Relaxed structures from a DFT study of a neutral Ga atom on Si's site in H-covered Si(110)

They can include metastable forms, forms that only their symmetry keeps from distorting, and reference structures, such as a clean host or a free molecule. Many lattices were held, and may come from another functional. Learned potentials proposed many of the starting structures, and made any amorphous part.

A slab (1 Ga, 24 H and 107 Si atoms, net moment 1 μB), relaxed in r2SCAN+rVV10 with the first 24 atoms held:
132
Lattice="11.5311 0 0 0 10.8716 0 0 0 30" pbc="T T F"
H 0 0.499 6
H 3.844 0.499 6
H 7.687 0.499 6
H 1.922 3.578 6
H 5.766 3.578 6
H 9.609 3.578 6
H 0 5.934 6
H 3.844 5.934 6
H 7.687 5.934 6
H 1.922 9.014 6
H 5.766 9.014 6
H 9.609 9.014 6
Si 0 1.359 7.217
Si 3.844 1.359 7.217
Si 7.687 1.359 7.217
Si 1.922 2.718 7.217
Si 5.766 2.718 7.217
Si 9.609 2.718 7.217
Si 0 6.795 7.217
Si 3.844 6.795 7.217
Si 7.687 6.795 7.217
Si 1.922 8.154 7.217
Si 5.766 8.154 7.217
Si 9.609 8.154 7.217
Si 0 -0.001 9.128
Si 3.844 -0.001 9.129
Si 7.688 -0.001 9.129
Si 1.922 4.078 9.128
Si 5.765 4.077 9.128
Si 9.609 4.078 9.128
Si 0 5.435 9.128
Si 3.844 5.435 9.128
Si 7.687 5.435 9.128
Si 1.922 9.514 9.128
Si 5.766 9.513 9.128
Si 9.61 9.514 9.128
Si 0 1.359 11.046
Si 3.844 1.36 11.047
Si 7.687 1.36 11.047
Si 1.922 2.718 11.045
Si 5.766 2.719 11.047
Si 9.61 2.718 11.046
Si 0 6.795 11.047
Si 3.844 6.794 11.046
Si 7.688 6.795 11.046
Si 1.922 8.154 11.045
Si 5.766 8.154 11.047
Si 9.61 8.154 11.045
Si 0 0.001 12.966
Si 3.844 0.003 12.969
Si 7.688 0.003 12.969
Si 1.922 4.075 12.966
Si 5.765 4.075 12.968
Si 9.609 4.076 12.967
Si 0 5.437 12.968
Si 3.844 5.437 12.966
Si 7.687 5.437 12.966
Si 1.922 9.512 12.966
Si 5.766 9.513 12.967
Si 9.609 9.513 12.966
Si 0 1.359 14.887
Si 3.845 1.358 14.893
Si 7.686 1.358 14.893
Si 1.923 2.72 14.89
Si 5.766 2.723 14.895
Si 9.608 2.719 14.89
Si 0 6.795 14.889
Si 3.845 6.794 14.887
Si 7.686 6.794 14.887
Si 1.923 8.156 14.888
Si 5.766 8.157 14.889
Si 9.608 8.156 14.888
Si 0 0.003 16.809
Si 3.845 0.006 16.82
Si 7.685 0.006 16.82
Si 1.924 4.077 16.811
Si 5.765 4.071 16.822
Si 9.607 4.076 16.811
Si 0 5.436 16.809
Si 3.847 5.44 16.81
Si 7.685 5.439 16.809
Si 1.922 9.513 16.809
Si 5.765 9.512 16.811
Si 9.608 9.513 16.809
Si 0 1.361 18.727
Si 3.852 1.36 18.744
Si 7.677 1.361 18.744
Si 1.927 2.72 18.732
Si 9.603 2.719 18.732
Si 0 6.787 18.734
Si 3.843 6.794 18.732
Si 7.687 6.794 18.731
Si 1.92 8.154 18.729
Si 5.765 8.16 18.736
Si 9.61 8.154 18.728
Si 5.765 2.743 18.765
Si -0.001 0.003 20.644
Si 0 5.421 20.649
Si 3.864 5.431 20.645
Si 7.665 5.431 20.643
Si 1.925 9.513 20.643
Si 9.605 9.513 20.642
Si 3.842 0.02 20.675
Si 7.687 0.02 20.675
Si 5.765 4.04 20.722
Si 1.935 4.069 20.654
Si 9.596 4.069 20.654
Si 5.765 9.519 20.654
Si 11.53 1.37 22.547
Si -0.001 6.799 22.547
Si 7.687 6.801 22.55
Si 1.92 8.142 22.546
Si 9.609 8.142 22.545
Si 3.84 1.326 22.617
Si 7.69 1.328 22.617
Si 1.935 2.692 22.556
Si 9.595 2.694 22.556
Si 3.843 6.801 22.551
Si 5.765 8.145 22.559
Ga 5.764 2.778 22.784
H 3.65 0.367 23.752
H 7.88 0.369 23.751
H 11.53 0.486 23.753
H 1.9 3.58 23.757
H 9.63 3.582 23.758
H -0.001 5.934 23.765
H 3.831 5.935 23.766
H 7.699 5.934 23.764
H 1.907 9.01 23.761
H 5.765 9.019 23.77
H 9.623 9.01 23.761
H 5.766 3.708 24.037

A slab (1 Ga, 24 H and 107 Si atoms, net moment 1 μB), relaxed in r2SCAN+rVV10 with the first 24 atoms held:
132
Lattice="11.5311 0 0 0 10.8716 0 0 0 30" pbc="T T F"
H 0 0.499 6
H 3.844 0.499 6
H 7.687 0.499 6
H 1.922 3.578 6
H 5.766 3.578 6
H 9.609 3.578 6
H 0 5.934 6
H 3.844 5.934 6
H 7.687 5.934 6
H 1.922 9.014 6
H 5.766 9.014 6
H 9.609 9.014 6
Si 0 1.359 7.217
Si 3.844 1.359 7.217
Si 7.687 1.359 7.217
Si 1.922 2.718 7.217
Si 5.766 2.718 7.217
Si 9.609 2.718 7.217
Si 0 6.795 7.217
Si 3.844 6.795 7.217
Si 7.687 6.795 7.217
Si 1.922 8.154 7.217
Si 5.766 8.154 7.217
Si 9.609 8.154 7.217
Si 0.001 -0.001 9.128
Si 3.844 -0.001 9.128
Si 7.688 -0.001 9.128
Si 1.921 4.078 9.129
Si 5.765 4.078 9.127
Si 9.609 4.077 9.129
Si 0 5.435 9.128
Si 3.843 5.435 9.129
Si 7.687 5.435 9.129
Si 1.923 9.513 9.128
Si 5.766 9.513 9.129
Si 9.61 9.513 9.128
Si 0 1.358 11.047
Si 3.845 1.359 11.046
Si 7.687 1.359 11.046
Si 1.922 2.717 11.046
Si 5.766 2.719 11.044
Si 9.61 2.718 11.046
Si 0.001 6.793 11.048
Si 3.844 6.794 11.047
Si 7.688 6.794 11.048
Si 1.922 8.153 11.045
Si 5.766 8.154 11.047
Si 9.61 8.153 11.045
Si 0 -0.001 12.967
Si 3.844 0.001 12.966
Si 7.688 0.001 12.966
Si 1.924 4.074 12.968
Si 5.766 4.074 12.964
Si 9.608 4.074 12.968
Si 0 5.434 12.967
Si 3.845 5.437 12.969
Si 7.687 5.437 12.969
Si 1.922 9.51 12.966
Si 5.766 9.511 12.968
Si 9.609 9.51 12.966
Si 0 1.36 14.886
Si 3.846 1.356 14.889
Si 7.685 1.355 14.889
Si 1.925 2.719 14.891
Si 5.766 2.723 14.887
Si 9.607 2.719 14.891
Si 0 6.788 14.89
Si 3.845 6.79 14.896
Si 7.685 6.79 14.896
Si 1.921 8.151 14.886
Si 5.765 8.155 14.891
Si 9.61 8.15 14.886
Si 0 0.01 16.81
Si 1.926 4.075 16.813
Si 5.765 4.056 16.823
Si 9.605 4.075 16.812
Si 0 5.433 16.813
Si 3.85 5.435 16.82
Si 7.681 5.435 16.82
Si 1.915 9.509 16.805
Si 5.765 9.508 16.816
Si 9.616 9.509 16.805
Si 3.839 10.867 16.809
Si 7.692 10.867 16.809
Si -0.001 1.372 18.729
Si 3.853 1.356 18.724
Si 7.677 1.356 18.724
Si 1.932 2.726 18.739
Si 9.598 2.727 18.739
Si -0.001 6.783 18.738
Si 3.838 6.787 18.748
Si 7.692 6.787 18.748
Si 5.765 8.148 18.734
Si 1.918 8.156 18.725
Si 9.612 8.156 18.725
Si 5.765 2.723 18.751
Si -0.001 0.01 20.64
Si 3.844 0.004 20.645
Si 7.685 0.004 20.646
Si 1.919 9.516 20.639
Si 5.765 9.51 20.647
Si 9.61 9.516 20.639
Si 1.934 4.084 20.662
Si 9.596 4.084 20.662
Si -0.001 5.426 20.66
Si 3.836 5.459 20.674
Si 7.693 5.459 20.674
Ga 5.765 4.026 20.759
Si 3.833 1.306 22.6
Si 7.697 1.306 22.6
Si -0.001 1.373 22.551
Si 1.937 2.693 22.556
Si 9.593 2.694 22.555
Si 0 6.814 22.553
Si 3.825 6.834 22.566
Si 7.706 6.834 22.566
Si 1.907 8.178 22.566
Si 5.766 8.158 22.566
Si 9.624 8.178 22.567
Si 5.765 2.623 22.692
H 3.689 0.369 23.757
H 7.842 0.37 23.757
H -0.001 0.49 23.756
H 1.923 3.561 23.774
H 9.607 3.561 23.773
H 0 5.952 23.775
H 3.82 5.967 23.783
H 7.71 5.967 23.784
H 1.859 9.071 23.763
H 5.765 9.05 23.764
H 9.672 9.071 23.763
H 5.765 3.358 23.995

A slab (1 Ga, 24 H and 107 Si atoms, net moment 1 μB), relaxed in r2SCAN+rVV10 with the first 24 atoms held:
132
Lattice="11.5311 0 0 0 10.8716 0 0 0 30" pbc="T T F"
H 0 0.499 6
H 3.844 0.499 6
H 7.687 0.499 6
H 1.922 3.578 6
H 5.766 3.578 6
H 9.609 3.578 6
H 0 5.934 6
H 3.844 5.934 6
H 7.687 5.934 6
H 1.922 9.014 6
H 5.766 9.014 6
H 9.609 9.014 6
Si 0 1.359 7.217
Si 3.844 1.359 7.217
Si 7.687 1.359 7.217
Si 1.922 2.718 7.217
Si 5.766 2.718 7.217
Si 9.609 2.718 7.217
Si 0 6.795 7.217
Si 3.844 6.795 7.217
Si 7.687 6.795 7.217
Si 1.922 8.154 7.217
Si 5.766 8.154 7.217
Si 9.609 8.154 7.217
Si 0 0 9.129
Si 1.922 4.078 9.129
Si 5.765 4.079 9.124
Si 9.609 4.078 9.129
Si 0 5.435 9.129
Si 3.843 5.435 9.129
Si 7.687 5.436 9.129
Si 1.922 9.513 9.128
Si 5.766 9.513 9.129
Si 9.61 9.513 9.128
Si 3.844 10.87 9.128
Si 7.688 10.87 9.129
Si 0 1.361 11.046
Si 3.845 1.358 11.045
Si 7.687 1.358 11.046
Si 1.923 2.718 11.046
Si 5.766 2.719 11.037
Si 9.608 2.718 11.046
Si 0 6.794 11.048
Si 3.843 6.795 11.047
Si 7.688 6.795 11.047
Si 1.921 8.154 11.046
Si 5.765 8.155 11.049
Si 9.61 8.154 11.046
Si 0 0.005 12.967
Si 3.844 0.004 12.97
Si 7.687 0.004 12.97
Si 1.924 4.073 12.969
Si 5.765 4.072 12.954
Si 9.607 4.073 12.969
Si 0 5.431 12.965
Si 3.844 5.437 12.968
Si 7.687 5.437 12.968
Si 1.92 9.515 12.965
Si 5.766 9.513 12.969
Si 9.611 9.515 12.965
Si 0 1.358 14.892
Si 3.848 1.359 14.894
Si 7.682 1.358 14.895
Si 1.924 2.718 14.893
Si 5.765 2.735 14.883
Si 9.606 2.718 14.893
Si 0 6.782 14.888
Si 3.838 6.8 14.888
Si 7.692 6.8 14.888
Si 1.913 8.154 14.884
Si 5.765 8.158 14.894
Si 9.617 8.153 14.883
Si -0.001 0.001 16.816
Si 1.929 4.074 16.816
Si 5.765 4.082 16.797
Si 9.601 4.073 16.816
Si -0.001 5.43 16.814
Si 3.85 5.443 16.805
Si 7.68 5.442 16.805
Si 1.918 9.5 16.808
Si 5.765 9.513 16.816
Si 9.612 9.5 16.808
Si 3.834 10.87 16.817
Si 7.696 10.87 16.818
Si 3.825 1.339 18.733
Si 7.702 1.34 18.734
Si 11.53 1.367 18.733
Si 1.927 2.712 18.736
Si 9.601 2.711 18.736
Si 3.848 6.782 18.743
Si 7.679 6.782 18.743
Si 11.529 6.787 18.737
Si 1.923 8.15 18.738
Si 9.604 8.15 18.738
Si 5.763 8.155 18.737
Ga 5.763 2.74 18.763
Si 11.529 0.003 20.647
Si 3.83 10.869 20.648
Si 7.696 10.87 20.648
Si 1.93 4.077 20.653
Si 5.764 4.091 20.721
Si 9.597 4.077 20.654
Si 11.529 5.426 20.655
Si 3.848 5.45 20.686
Si 7.679 5.45 20.686
Si 1.912 9.503 20.663
Si 5.763 9.519 20.651
Si 9.613 9.503 20.662
Si 3.845 1.363 22.561
Si 7.681 1.364 22.561
Si 11.529 1.37 22.557
Si 1.923 2.706 22.559
Si 5.763 2.718 22.618
Si 9.603 2.706 22.56
Si 3.831 6.832 22.582
Si 7.695 6.832 22.582
Si 11.529 6.787 22.569
Si 1.9 8.153 22.581
Si 5.763 8.164 22.568
Si 9.626 8.153 22.58
H 3.82 0.485 23.771
H 7.707 0.485 23.771
H 11.529 0.495 23.769
H 1.917 3.577 23.774
H 9.61 3.577 23.775
H 11.528 5.909 23.779
H 3.84 5.959 23.796
H 7.687 5.959 23.796
H 1.867 9.038 23.785
H 5.764 9.049 23.773
H 9.659 9.039 23.784
H 5.762 3.484 23.902

A slab (1 Ga, 24 H and 107 Si atoms, net moment 1 μB), relaxed in r2SCAN+rVV10 with the first 24 atoms held:
132
Lattice="11.5311 0 0 0 10.8716 0 0 0 30" pbc="T T F"
H 0 0.499 6
H 3.844 0.499 6
H 7.687 0.499 6
H 1.922 3.578 6
H 5.766 3.578 6
H 9.609 3.578 6
H 0 5.934 6
H 3.844 5.934 6
H 7.687 5.934 6
H 1.922 9.014 6
H 5.766 9.014 6
H 9.609 9.014 6
Si 0 1.359 7.217
Si 3.844 1.359 7.217
Si 7.687 1.359 7.217
Si 1.922 2.718 7.217
Si 5.766 2.718 7.217
Si 9.609 2.718 7.217
Si 0 6.795 7.217
Si 3.844 6.795 7.217
Si 7.687 6.795 7.217
Si 1.922 8.154 7.217
Si 5.766 8.154 7.217
Si 9.609 8.154 7.217
Si 0 0 9.13
Si 3.844 -0.001 9.129
Si 7.689 0 9.13
Si 1.923 4.078 9.129
Si 5.766 4.078 9.121
Si 9.608 4.078 9.129
Si 0 5.433 9.128
Si 3.844 5.436 9.129
Si 7.687 5.437 9.129
Si 1.922 9.513 9.129
Si 5.766 9.513 9.13
Si 9.61 9.513 9.129
Si 0 1.365 11.045
Si 3.846 1.359 11.047
Si 7.687 1.359 11.048
Si 1.925 2.721 11.048
Si 5.766 2.723 11.035
Si 9.607 2.722 11.049
Si 0.001 6.789 11.047
Si 1.92 8.15 11.045
Si 5.766 8.154 11.05
Si 9.612 8.15 11.045
Si 3.844 6.793 11.051
Si 7.687 6.793 11.051
Si 0 0.012 12.966
Si 1.925 4.076 12.972
Si 5.766 4.062 12.959
Si 9.607 4.077 12.972
Si 0.001 5.437 12.972
Si 3.848 5.437 12.974
Si 7.684 5.437 12.974
Si 1.914 9.513 12.961
Si 5.766 9.511 12.973
Si 9.618 9.513 12.961
Si 3.838 10.867 12.966
Si 7.694 10.867 12.967
Si 0 1.365 14.893
Si 3.851 1.355 14.882
Si 7.681 1.354 14.882
Si 1.93 2.722 14.897
Si 5.766 2.715 14.872
Si 9.602 2.723 14.897
Si 0 6.794 14.896
Si 3.834 6.798 14.897
Si 7.697 6.798 14.897
Si 1.918 8.167 14.886
Si 5.766 8.153 14.895
Si 9.614 8.167 14.887
Si 0 0.007 16.817
Si 3.849 0.013 16.818
Si 7.682 0.012 16.818
Si 1.926 4.088 16.816
Ga 5.766 4.065 16.829
Si 9.606 4.088 16.816
Si 0 5.432 16.816
Si 3.826 5.457 16.815
Si 7.706 5.457 16.815
Si 1.925 9.516 16.817
Si 5.766 9.511 16.816
Si 9.606 9.516 16.818
Si -0.001 1.364 18.739
Si 1.929 2.72 18.733
Si 9.6 2.72 18.734
Si -0.001 6.795 18.735
Si 3.834 6.797 18.733
Si 7.695 6.797 18.734
Si 1.917 8.167 18.748
Si 5.764 8.152 18.736
Si 9.612 8.166 18.749
Si 3.85 1.352 18.756
Si 7.68 1.351 18.756
Si 5.765 2.71 18.779
Si -0.001 0.013 20.666
Si 1.924 4.077 20.653
Si 5.765 4.059 20.694
Si 9.605 4.077 20.654
Si -0.001 5.431 20.652
Si 3.848 5.433 20.653
Si 7.681 5.433 20.653
Si 1.91 9.512 20.673
Si 5.764 9.509 20.657
Si 9.619 9.511 20.674
Si 3.835 10.863 20.668
Si 7.694 10.862 20.668
Si 3.841 1.364 22.575
Si 7.686 1.363 22.576
Si 11.529 1.381 22.572
Si 1.924 2.715 22.567
Si 5.764 2.707 22.61
Si 9.603 2.714 22.567
Si -0.001 6.784 22.57
Si 3.842 6.799 22.563
Si 7.687 6.799 22.563
Si 1.914 8.132 22.573
Si 5.764 8.14 22.565
Si 9.614 8.132 22.574
H 3.819 0.493 23.79
H 7.708 0.492 23.791
H 11.53 0.506 23.784
H 1.927 3.591 23.778
H 9.6 3.59 23.778
H -0.001 5.904 23.778
H 3.845 5.928 23.777
H 7.684 5.927 23.778
H 1.912 8.999 23.791
H 5.764 9.012 23.779
H 9.617 8.998 23.792
H 5.764 3.533 23.856

A slab (1 Ga, 24 H and 107 Si atoms, net moment 1 μB), relaxed in r2SCAN+rVV10 with the first 24 atoms held:
132
Lattice="11.5311 0 0 0 10.8716 0 0 0 30" pbc="T T F"
H 0 0.499 6
H 3.844 0.499 6
H 7.687 0.499 6
H 1.922 3.578 6
H 5.766 3.578 6
H 9.609 3.578 6
H 0 5.934 6
H 3.844 5.934 6
H 7.687 5.934 6
H 1.922 9.014 6
H 5.766 9.014 6
H 9.609 9.014 6
Si 0 1.359 7.217
Si 3.844 1.359 7.217
Si 7.687 1.359 7.217
Si 1.922 2.718 7.217
Si 5.766 2.718 7.217
Si 9.609 2.718 7.217
Si 0 6.795 7.217
Si 3.844 6.795 7.217
Si 7.687 6.795 7.217
Si 1.922 8.154 7.217
Si 5.766 8.154 7.217
Si 9.609 8.154 7.217
Si 11.529 0.01 9.131
Si 1.925 4.079 9.131
Si 5.766 4.065 9.124
Si 9.609 4.08 9.13
Si 0.001 5.437 9.132
Si 3.849 5.437 9.132
Si 7.685 5.438 9.134
Si 1.912 9.515 9.124
Si 5.765 9.511 9.132
Si 9.616 9.516 9.124
Si 3.836 10.866 9.127
Si 7.693 10.864 9.127
Si 3.85 1.356 11.037
Si 7.679 1.356 11.035
Si 5.765 2.716 11.031
Si 1.917 8.167 11.045
Si 9.612 8.167 11.045
Si -0.001 1.371 11.05
Si 1.93 2.724 11.054
Si 9.6 2.725 11.052
Si -0.001 6.797 11.053
Si 3.833 6.799 11.055
Si 7.696 6.799 11.054
Si 5.764 8.151 11.052
Si -0.001 0.012 12.972
Si 3.848 0.015 12.972
Si 7.681 0.014 12.971
Si 1.926 4.091 12.973
Ga 5.768 4.07 12.979
Si 9.607 4.091 12.972
Si 0.002 5.436 12.974
Si 3.826 5.46 12.975
Si 7.707 5.459 12.974
Si 1.924 9.519 12.974
Si 5.764 9.512 12.971
Si 9.606 9.519 12.973
Si 3.849 1.358 14.909
Si 7.678 1.355 14.91
Si 11.53 1.369 14.897
Si 1.928 2.726 14.894
Si 5.764 2.717 14.931
Si 9.599 2.724 14.892
Si 0.001 6.798 14.894
Si 3.835 6.801 14.892
Si 7.697 6.799 14.891
Si 1.919 8.17 14.906
Si 5.767 8.154 14.893
Si 9.613 8.168 14.903
Si 11.53 0.015 16.824
Si 1.925 4.081 16.816
Si 5.766 4.06 16.842
Si 9.606 4.077 16.817
Si -0.001 5.437 16.817
Si 3.85 5.439 16.815
Si 7.682 5.437 16.816
Si 1.913 9.518 16.83
Si 5.765 9.51 16.814
Si 9.617 9.514 16.829
Si 3.839 10.87 16.824
Si 7.693 10.867 16.825
Si 0.001 1.367 18.745
Si 3.845 1.36 18.745
Si 7.686 1.359 18.744
Si 1.925 2.724 18.741
Si 9.607 2.722 18.741
Si 0 6.79 18.742
Si 3.844 6.794 18.739
Si 7.686 6.792 18.741
Si 1.919 8.152 18.745
Si 5.766 8.155 18.738
Si 9.611 8.151 18.746
Si 5.765 2.724 18.77
Si -0.001 0.003 20.661
Si 3.843 0.002 20.663
Si 7.688 0.001 20.663
Si 1.924 4.078 20.66
Si 5.766 4.076 20.687
Si 9.608 4.079 20.661
Si 0 5.434 20.662
Si 3.845 5.44 20.664
Si 7.686 5.44 20.666
Si 1.921 9.515 20.663
Si 5.766 9.514 20.657
Si 9.611 9.513 20.662
Si -0.001 1.37 22.569
Si 3.843 1.369 22.573
Si 7.688 1.367 22.574
Si 1.922 2.71 22.57
Si 5.766 2.709 22.595
Si 9.608 2.711 22.57
Si 0 6.803 22.569
Si 3.842 6.811 22.57
Si 7.687 6.81 22.573
Si 1.919 8.148 22.572
Si 9.611 8.147 22.572
Si 5.765 8.151 22.568
H 3.834 0.494 23.786
H 7.696 0.491 23.786
H 11.529 0.5 23.784
H 1.922 3.584 23.782
H 5.769 3.564 23.82
H 9.61 3.585 23.783
H 0 5.931 23.783
H 3.843 5.94 23.786
H 7.684 5.939 23.788
H 1.916 9.02 23.786
H 5.767 9.026 23.78
H 9.615 9.018 23.786

A slab (1 Ga, 23 H and 107 Si atoms), relaxed in r2SCAN+rVV10 with the first 24 atoms held:
131
Lattice="11.5311 0 0 0 10.8716 0 0 0 30" pbc="T T F"
H 0 0.499 6
H 3.844 0.499 6
H 7.687 0.499 6
H 1.922 3.578 6
H 5.766 3.578 6
H 9.609 3.578 6
H 0 5.934 6
H 3.844 5.934 6
H 7.687 5.934 6
H 1.922 9.014 6
H 5.766 9.014 6
H 9.609 9.014 6
Si 0 1.359 7.217
Si 3.844 1.359 7.217
Si 7.687 1.359 7.217
Si 1.922 2.718 7.217
Si 5.766 2.718 7.217
Si 9.609 2.718 7.217
Si 0 6.795 7.217
Si 3.844 6.795 7.217
Si 7.687 6.795 7.217
Si 1.922 8.154 7.217
Si 5.766 8.154 7.217
Si 9.609 8.154 7.217
Si 0 -0.001 9.128
Si 1.922 4.078 9.128
Si 5.766 4.077 9.128
Si 9.609 4.078 9.128
Si 0 5.435 9.128
Si 3.844 5.434 9.128
Si 7.687 5.434 9.128
Si 1.922 9.514 9.128
Si 5.766 9.513 9.129
Si 9.609 9.514 9.128
Si 3.844 10.87 9.129
Si 7.687 10.87 9.129
Si 0 1.359 11.045
Si 3.844 1.359 11.046
Si 7.688 1.359 11.046
Si 1.922 2.717 11.044
Si 5.766 2.716 11.044
Si 9.61 2.717 11.044
Si 0 6.794 11.046
Si 3.844 6.795 11.044
Si 7.687 6.795 11.044
Si 1.922 8.152 11.044
Si 5.765 8.152 11.046
Si 9.61 8.152 11.043
Si 1.923 4.076 12.964
Si 5.766 4.076 12.962
Si 9.609 4.076 12.964
Si 0 5.434 12.965
Si 3.844 5.435 12.963
Si 7.687 5.435 12.963
Si 1.921 9.511 12.963
Si 5.765 9.511 12.965
Si 9.61 9.511 12.963
Si 0 10.87 12.964
Si 3.843 10.869 12.966
Si 7.688 10.869 12.966
Si 0 1.359 14.883
Si 3.844 1.355 14.887
Si 7.686 1.356 14.887
Si 1.924 2.714 14.882
Si 5.765 2.714 14.879
Si 9.607 2.714 14.882
Si 0 6.793 14.885
Si 3.844 6.794 14.883
Si 7.687 6.794 14.882
Si 1.922 8.152 14.883
Si 5.766 8.153 14.887
Si 9.609 8.152 14.882
Si 0 0 16.8
Si 3.844 -0.001 16.813
Si 7.687 0 16.812
Si 1.924 4.07 16.803
Si 5.766 4.073 16.796
Si 9.607 4.07 16.803
Si 0 5.423 16.799
Si 3.844 5.433 16.801
Si 7.687 5.433 16.801
Si 1.92 9.513 16.801
Si 5.766 9.512 16.808
Si 9.611 9.513 16.8
Si 0 1.351 18.725
Si 3.845 1.358 18.737
Si 7.686 1.358 18.737
Si 1.921 2.71 18.724
Si 5.766 2.723 18.724
Si 9.61 2.711 18.724
Si 0 6.774 18.719
Si 3.84 6.798 18.717
Si 7.691 6.798 18.717
Si 1.913 8.142 18.709
Si 9.617 8.142 18.709
Si 5.766 8.156 18.73
Si 1.927 4.064 20.644
Si 5.766 4.113 20.635
Si 9.606 4.064 20.644
Si 0.001 5.418 20.644
Si 3.835 5.44 20.63
Si 7.697 5.44 20.631
Si 1.913 9.489 20.631
Si 9.619 9.489 20.631
Si 0 10.859 20.641
Si 5.766 9.518 20.652
Si 3.826 10.858 20.651
Si 7.706 10.858 20.651
Ga 5.765 2.421 22.3
Si 0 1.356 22.549
Si 3.844 6.799 22.543
Si 7.688 6.799 22.544
Si 1.918 8.131 22.55
Si 9.614 8.132 22.55
Si 3.739 1.285 22.625
Si 7.792 1.286 22.624
Si 1.898 2.699 22.557
Si 9.634 2.699 22.556
Si 0 6.786 22.55
Si 5.766 8.141 22.553
H 3.855 5.909 23.747
H 7.677 5.91 23.748
H 3.67 0.351 23.788
H 7.861 0.352 23.787
H 0 0.488 23.767
H 1.884 3.571 23.771
H 9.648 3.571 23.771
H 0 5.917 23.766
H 1.908 9.008 23.76
H 5.766 9.004 23.774
H 9.624 9.008 23.76
